non-crystalline InGaZnO₄, In atom (neighbours O at 2.11, 2.15, 2.17, 2.17, 2.21 and 2.34 Å; nearest metal Zn at 3.06 Å; 5.49 Å from the defect) at an O vacancy holding one H (charge 0; as H on metal; the missing O was bonded to 1 In and 3 Zn; nearest metals In at 1.6 Å, Zn at 2.2 Å, Zn at 2.3 Å, Zn at 3.0 Å and In at 3.2 Å); HSE06 on r2SCAN geometries (remark: a learned potential made the glass; it may ionize in a larger cell; this form is never the stable one in HSE06); net s spin on the atom (in its PAW sphere): 0.007 electrons; net p spin on the atom (in its PAW sphere): 0.004 electrons; net d spin on the atom (in its PAW sphere): 0.001 electrons
non-crystalline In₂O₃, In atom (neighbours O at 2.06, 2.08, 2.11 and 2.16 Å; nearest metal In at 3.32 Å; 4.98 Å from the defect) at an O vacancy (charge +1; the missing O was bonded to 4 In; nearest metals In at 2.0 Å, In at 2.2 Å, In at 2.3 Å, In at 2.7 Å and In at 3.4 Å); LAK on r2SCAN geometries (remark: a learned potential made the glass; it may ionize in a larger cell; this form is never the stable one in HSE06); net s spin on the atom (in its PAW sphere): 0.004 electrons; net p spin on the atom (in its PAW sphere): 0.002 electrons; net d spin on the atom (in its PAW sphere): 0.000 electrons
gallium zinc oxide (amorphous, 2 Ga per 1 Zn), Ga atom (neighbours O at 1.79, 1.89, 1.89 and 1.89 Å; nearest metal Ga at 2.84 Å; 4.25 Å from the defect) at an O vacancy (charge +1; the missing O was bonded to 3 Ga; nearest metals Ga at 1.8 Å, Ga at 1.9 Å, Ga at 2.7 Å, Ga at 3.4 Å and Zn at 3.4 Å); HSE06 on r2SCAN geometries (remark: a learned potential made the glass; this form is never the stable one in HSE06); net s spin on the atom (in its PAW sphere): 0.004 electrons; net p spin on the atom (in its PAW sphere): 0.004 electrons; net d spin on the atom (in its PAW sphere): 0.001 electrons
amorphous Ga-Zn oxide (Ga:Zn = 1:5), Ga atom (neighbours O at 1.80, 1.83 and 1.89 Å; nearest metal Ga at 2.67 Å; 1.67 Å from the defect) with the most spin in its sphere at an O vacancy (charge +1; the missing O was bonded to 2 Ga and 1 Zn; nearest metals Ga at 1.4 Å, Ga at 1.7 Å, Zn at 2.6 Å, Zn at 3.1 Å and Zn at 3.2 Å); r2SCAN (remark: a learned potential made the glass; the structure isn't a minimum in HSE06; this form is never the stable one in HSE06); net s spin on the atom (in its PAW sphere): 0.042 electrons; net p spin on the atom (in its PAW sphere): 0.089 electrons; net d spin on the atom (in its PAW sphere): 0.014 electrons
non-crystalline In–Ga–Zn oxide with [In]:[Ga]:[Zn] = 2:1:3, Zn atom (neighbours O at 1.89, 1.89 and 1.94 Å; nearest metal Zn at 2.94 Å; 2.18 Å from the defect) at an O vacancy (charge +1; the missing O was bonded to 1 In, 1 Ga and 1 Zn; nearest metals Ga at 2.0 Å, Zn at 2.2 Å, In at 2.3 Å, In at 2.9 Å and Zn at 3.2 Å); r2SCAN (remark: a learned potential made the glass; this form is never the stable one in HSE06); net s spin on the atom (in its PAW sphere): 0.004 electrons; net p spin on the atom (in its PAW sphere): 0.010 electrons; net d spin on the atom (in its PAW sphere): 0.009 electrons
amorphous In-Ga-Zn oxide (In:Ga:Zn = 5:1:3), Zn atom (neighbours O at 1.94, 2.00, 2.02 and 2.21 Å; H at 1.69 Å; nearest metal In at 2.91 Å; 1.69 Å from the defect) at interstitial H (charge 0; as H on metal; nearest metals Zn at 1.7 Å, In at 2.2 Å, Zn at 2.6 Å, Ga at 3.0 Å and Ga at 3.2 Å); HSE06 on r2SCAN geometries (remark: a learned potential made the glass; the structure isn't a minimum in HSE06; this form is never the stable one in HSE06); net s spin on the atom (in its PAW sphere): -0.009 electrons; net p spin on the atom (in its PAW sphere): 0.010 electrons; net d spin on the atom (in its PAW sphere): 0.071 electrons
non-crystalline In–Ga–Zn oxide with [In]:[Ga]:[Zn] = 2:3:1, In atom (neighbours O at 2.13, 2.16, 2.16 and 2.25 Å; nearest metal In at 3.29 Å; 2.28 Å from the defect) with the most spin in its sphere at an O vacancy (charge +1; the missing O was bonded to 2 In and 1 Ga; nearest metals In at 2.3 Å, In at 2.4 Å, Ga at 2.9 Å, In at 3.0 Å and Zn at 3.4 Å); r2SCAN (remark: a learned potential made the glass; it may ionize in a larger cell; this form is never the stable one in HSE06); net s spin on the atom (in its PAW sphere): 0.181 electrons; net p spin on the atom (in its PAW sphere): 0.057 electrons; net d spin on the atom (in its PAW sphere): -0.002 electrons
indium gallium oxide (amorphous, 1 In per 2 Ga), In atom (neighbours O at 2.11, 2.15, 2.21, 2.23, 2.24 and 2.26 Å; nearest metal Ga at 2.96 Å; 4.46 Å from the defect) at an O vacancy holding two H (charge +1; as H2; the missing O was bonded to 4 Ga; nearest metals Ga at 1.9 Å, Ga at 2.2 Å, Ga at 2.3 Å, Ga at 2.3 Å and Ga at 3.3 Å); LAK on r2SCAN geometries (remark: a learned potential made the glass; this form is never the stable one in HSE06); net s spin on the atom (in its PAW sphere): 0.001 electrons; net p spin on the atom (in its PAW sphere): 0.001 electrons; net d spin on the atom (in its PAW sphere): 0.001 electrons